First-principles data

| crystal | symmetry | method | result |
|---|---|---|---|
| Ti2TaMoC4 | P63/mmc | r2SCAN | modulus of rigidity 205 GPa; Young modulus 502 GPa |
| In2Zn5Cu4Ca(001) surface | #127 | r2SCAN | specific surface energy 1.14 J/m² |